Crystal	Space group	Theory	L* value	Color coordinate a*	CIE b*	Chroma C*
nickel germanide (Ni2Ge)	Pmmn, no. 59	r2SCAN	79	1	11	11
AgPdF5	Immm	r2SCAN	67	-2	-1	2
vanadium nickel boride (VNi2B4)	Immm, no. 71	r2SCAN	77	-1	5	5
ordered Hf0.5Ti1.5Cu	P4mm, no. 99	r2SCAN	82	-3	2	3
UPuRuPd	F-43m	r2SCAN	85	0.00	1	1
Sc-Ti-Co compound ScTi2Co2	P4/mbm, no. 127	r2SCAN	78	1	-2	2
zirconium vanadium silicide (ZrVSi)	P4/nmm, no. 129	r2SCAN	79	1	1	2
titanium aluminum carbide (Ti3AlC)	Pm-3m, no. 221	r2SCAN	79	-5	-2	5
V9Mn2	C2/m	r2SCAN	81	0.00	3	3
Ca-Y-Pd-Ga compound CaY2Pd4Ga2	C2/m, no. 12	r2SCAN	78	3	11	11
N2 Sn1 Te2	C2/m, no. 12	r2SCAN+rVV10	64	-2	-6	7
Ba2Ir12Si7	P-6	r2SCAN	77	3	1	3
lanthanum iridium silver germanide (La2Ir4AgGe3)	P-4m2, no. 115	r2SCAN	76	4	-1	5
Hf-Ag-Zn compound HfAg3Zn12	P4/mmm, no. 123	r2SCAN	87	-1	-1	1
strontium magnesium platinum germanide (SrMg2Pt4Ge4)	I-42m, no. 121	r2SCAN	75	-1	6	6
La-Au-Al compound La2Au6Al3	R-3c, no. 167	r2SCAN	78	-1	5	6